First-principles data

Calculations on SrSn2Se4 (space group Ama2) with r²SCAN yield a magnetic moment of 0.00 μB/atom.
With r²SCAN, we obtain for Hg3O (space group C2/c) (temperature: 600, doping: 20) a calculated band gap with SOC (negative for band overlap) of 0.77 eV.
Calculations on Rb2Pb4O7 (space group P-1) with G0W0@r2SCAN (with r2SCAN's spin-orbit coupling added) yield a lowest direct bandgap relative to the fundamental bandgap (one-shot GW with spin-orbit interaction) of 0.12 eV.
Calculations on CsClF (space group I4/mmm) with HSE yield a magnetic moment of 0.00 μB/atom.
With r²SCAN, we obtain for Sm2VO4(PO4) (space group Pc) (remark: 4f levels left out) a calculated electronic band gap of 3.72 eV.
With PBEsol, at 300 K with vibrations, we obtain for HfNb4SnC4 (space group R-3m) a finite-temperature volume V at room temperature (DFT-PBEsol, vibrations included) of 13.22 Å³/atom.
Calculations on Ca2GaSiC6 (space group R3m) with r²SCAN yield a planar-surface αs of 55 %, a localised surface plasmon Q factor (−ε1/ε2) for 800 nm light of 0.00, a power reflection coefficient at 800 nm of 38 %, a daylight transmittance at a film thickness of 10 nm of 47 % and a difference in %R between polarizations (λ = 800 nm) of 21 points.
Calculations on cadmium orthosilicate (space group I4/mmm) with a calculation of effective masses (r2SCAN on HSE06's structure, without spin-orbit coupling) yield a ⟨mh*⟩ of 1.45 m0, a conduction-band density of states effective mass of 0.28 m0, an electron effective mass in the lightest direction of 0.28 m0, an effective electron mass mn* in the direction of largest mass of 0.30 m0, a splitting between the lowest and next conduction bands at the conduction band minimum of 3.60 eV and a valence-band DOS effective mass of 3.64 m0.
Calculations on KB2PO6 (space group Cc) with r2SCAN+rVV10 yield a V/N of 13.5 Å³/atom.
Calculations on TlAuHfTe3 (space group P21/m) with r²SCAN yield a magnetic moment of 0.00 μB/atom.
With r2SCAN+rVV10, we obtain for K4HfTe3Br2 (space group Cmcm) a V/N of 34.9 Å³/atom.
With r2SCAN+D4, from the Fermi surface, we obtain for Ta2Te (space group P4/nmm) a mean intraband plasma frequency of 2.28 eV.